Calculations on KNa2CoO4 (I-42m) with r2SCAN+U yield an average K Bader charge of 0.84 e, an average Na Bader charge of 0.88 e, an average Co Bader charge of 1.72 e and an average O Bader charge of -1.08 e.
With r2SCAN, we obtain for SrNi4In6 (I-42m) an average Sr Bader charge of 1.29 e, an average Ni Bader charge of -0.53 e and an average In Bader charge of 0.14 e.
Calculations on NiTi3S6 (R-3) with r2SCAN yield an average Ni Bader charge of 0.73 e, an average Ti Bader charge of 1.77 e and an average S Bader charge of -1.01 e.
Calculations on MgGa6Sn (Amm2) with r2SCAN yield an average Mg Bader charge of 1.55 e, an average Ga Bader charge of -0.21 e and an average Sn Bader charge of -0.28 e.
Calculations on BaGa2O4 (P6322) with r2SCAN yield an average Ba Bader charge of 1.66 e, an average Ga Bader charge of 1.91 e and an average O Bader charge of -1.37 e.
Calculations on RbTl2CdBr5 (I4/mcm) with r2SCAN+rVV10 yield an average Rb Bader charge of 0.86 e, an average Tl Bader charge of 0.69 e, an average Cd Bader charge of 1.00 e and an average Br Bader charge of -0.65 e.
Calculations on K2NiP2O6 (R-3m) with r2SCAN+U yield an average K Bader charge of 0.86 e, an average Ni Bader charge of 1.48 e, an average P Bader charge of 3.04 e and an average O Bader charge of -1.55 e.
With r2SCAN, we obtain for Cs4PaO5 (P-1) an average Cs Bader charge of 0.82 e, an average Pa Bader charge of 2.87 e and an average O Bader charge of -1.23 e.
Calculations on Na5B2P3O13 (P21) with r2SCAN yield an average Na Bader charge of 0.90 e, an average B Bader charge of 2.44 e, an average P Bader charge of 3.86 e and an average O Bader charge of -1.61 e.
Calculations on Er3Pt2Ga9 (Immm) with r2SCAN yield an average Er Bader charge of 1.58 e, an average Pt Bader charge of -1.46 e and an average Ga Bader charge of -0.20 e.
Calculations on Ti2AlN (R3m) with r2SCAN yield an average Ti Bader charge of 1.32 e, an average Al Bader charge of -0.76 e and an average N Bader charge of -1.88 e.
With r2SCAN, we obtain for BaYGa2 (P4/mmm) an average Ba Bader charge of 1.10 e, an average Y Bader charge of 1.51 e and an average Ga Bader charge of -1.30 e.
With r2SCAN, we obtain for La15Mg4Al (P4/mmm) an average La Bader charge of 0.24 e, an average Mg Bader charge of -0.50 e and an average Al Bader charge of -1.53 e.
With r2SCAN, we obtain for Sc4CoNi2Pd (R-3m) an average Sc Bader charge of 1.50 e, an average Co Bader charge of -1.42 e, an average Ni Bader charge of -1.43 e and an average Pd Bader charge of -1.73 e.
With r2SCAN, we obtain for PtAg2Au9 (P4/mmm) an average Pt Bader charge of -0.11 e, an average Ag Bader charge of 0.30 e and an average Au Bader charge of -0.06 e.
Calculations on Cu4AuZn3 (Pmma) with r2SCAN yield an average Cu Bader charge of -0.01 e, an average Au Bader charge of -0.70 e and an average Zn Bader charge of 0.25 e.
With r2SCAN+U+rVV10, we obtain for KTiSn2Cl8 (P2/m) an average K Bader charge of 0.85 e, an average Ti Bader charge of 1.93 e, an average Sn Bader charge of 1.37 e and an average Cl Bader charge of -0.69 e.
With r2SCAN, we obtain for La8Po3O8Se (P4/mmm) an average La Bader charge of 2.01 e, an average Po Bader charge of -1.27 e, an average O Bader charge of -1.36 e and an average Se Bader charge of -1.40 e.
With r2SCAN+rVV10, we obtain for BaSr3Bi2O (I4mm) an average Ba Bader charge of 1.27 e, an average Sr Bader charge of 1.40 e, an average Bi Bader charge of -1.97 e and an average O Bader charge of -1.55 e.
Calculations on Y3Co4Ni2 (P-6m2) with r2SCAN yield an average Y Bader charge of 1.70 e, an average Co Bader charge of -0.82 e and an average Ni Bader charge of -0.90 e.
Calculations on BaWO4 (P21/m) with r2SCAN yield an average Ba Bader charge of 1.67 e, an average W Bader charge of 3.05 e and an average O Bader charge of -1.18 e.
Calculations on Mn(CO3)(SO4) (P2_1/m) with r2SCAN+U+rVV10 yield an average Mn Bader charge of 2.05 e, an average C Bader charge of 2.34 e, an average S Bader charge of 4.14 e and an average O Bader charge of -1.22 e.
Calculations on TiFe2Rh (F-43m) with r2SCAN yield an average Ti Bader charge of 1.41 e, an average Fe Bader charge of -0.05 e and an average Rh Bader charge of -1.31 e.
With r2SCAN+rVV10, we obtain for C16H13BrN4O4S (P-1) an average C Bader charge of 0.13 e, an average H Bader charge of 0.10 e, an average O Bader charge of -0.94 e, an average N Bader charge of -0.67 e, an average S Bader charge of 3.15 e and an average Br Bader charge of -0.09 e.